Computed values

## orthorhombic Rb₂LiBi (Cmcm), (001) in-plane biaxial strain of +2%, no out-of-plane cell relaxation
PET-OMat-S (machine-learned potential) results
lowest zone-center optical phonon frequency (negative if imaginary): 33.52 cm-1

## V6CN2 (P312)
PET-OMAD-S (machine-learned potential) results
lowest zone-center optical phonon frequency (negative if imaginary): 170.2 cm-1

## MgHfO3 (Cmcm)
GGA-PBEsol results
lowest zone-center optical phonon frequency (negative if imaginary): -34.39 cm-1
ε∞ (isotropic average): 4.371
n_avg (long-wavelength limit, mean over directions): 2.091

## rhombohedral BaB₂HfO₆ (R3̄)
MACE-MPA-0+D3(BJ) (machine-learned potential) results
lowest zone-center optical phonon frequency (negative if imaginary): 74.02 cm-1

## cubic AgLaYAl (F4̄3m)
GGA-PBEsol results
lowest zone-center optical phonon frequency (negative if imaginary): 63.45 cm-1

## trigonal CaScLi₂Ga₂ (P3̄m1)
GGA-PBEsol results
lowest zone-center optical phonon frequency (negative if imaginary): 94.83 cm-1

## orthorhombic NbMoSiGe (Pmm2)
PET-OMAD-S (machine-learned potential) results
lowest zone-center optical phonon frequency (negative if imaginary): 89.22 cm-1

## InTe (R3m), -4.5% biaxial strain in the (0001) plane, other dimensions held
r2SCAN+D3(BJ) results
lowest zone-center optical phonon frequency (negative if imaginary): 34.88 cm-1

## rhombohedral ordered In₀.₂Al₀.₈P (R3m)
GGA-PBEsol results
lowest zone-center optical phonon frequency (negative if imaginary): 48.82 cm-1
ε∞ (isotropic average): 8.752
κl,avg (300 K): 30.26 W/m·K
lattice thermal conductivity perpendicular to the c axis at 300 K: 39.10 W/m·K
directionally averaged lattice thermal conductivity at 300 K without isotope scattering: 30.30 W/m·K
n_avg (long-wavelength limit, mean over directions): 2.958

## tetragonal RbMgTlF₄ (I4mm), +1.2% (001) biaxial strain
r2SCAN+D4 results
lowest zone-center optical phonon frequency (negative if imaginary): 52.08 cm-1
ε∞ (isotropic average): 2.614
n_avg (long-wavelength limit, mean over directions): 1.617
optical birefringence (extraordinary minus ordinary): -0.049

## antifluorite magnesium methanide, -1.5% (001) biaxial strain
GGA-PBEsol results
lowest zone-center optical phonon frequency (negative if imaginary): 370.9 cm-1
ε∞ (isotropic average): 8.614
n_avg (long-wavelength limit, mean over directions): 2.935
optical birefringence (extraordinary minus ordinary): -0.003

## tetragonal silicon(IV) sulfide (I4̄2d), -0.8% (001) biaxial strain
GGA-PBEsol results
lowest zone-center optical phonon frequency (negative if imaginary): 117.0 cm-1
κl,avg (300 K): 10.77 W/m·K
lattice thermal conductivity perpendicular to the c axis at 300 K: 9.634 W/m·K
lattice thermal conductivity κL along c at 300 K: 13.04 W/m·K
directionally averaged lattice thermal conductivity at 300 K without isotope scattering: 10.94 W/m·K